DFT results

Crystal & Symmetry & Case & Method & Remark & Surface energy γ [J/m2] \\
\hline
rhombohedral BaZn2Al & R-3m, No. 166 & (11-20) facet, 4.4 Å thin film & r²SCAN+SOC & doubtful: it includes the strain energy of another functional's geometry & 0.71 \\
tetragonal Zr2TiNi & P4mm, No. 99 & (110) facet, 6.5 Å thin film & EAM (force field) & - & 1.63 \\